1. Fe₂O₃ (space group Ia3̄, cubic): r²SCAN+U magnetic moment 0.0 μB per atom; vs observed: Fe2O3 (γ, defect spinel, Fd-3m): saturation moment per atom = 0.5 μB
2. rock-salt RbBr (space group Fm3̄m, cubic): r²SCAN magnetic moment 0.0 μB per atom
3. CaBeO₂ (space group I4̄2d, tetragonal): r²SCAN magnetic moment 0.0 μB per atom
4. tetragonal spinel Mn₂TiO₄: r²SCAN+U magnetic moment 0.0 μB per atom; vs observed: Mn2TiO4 (spinel, Fd-3m): saturation moment per atom = 0.0643 μB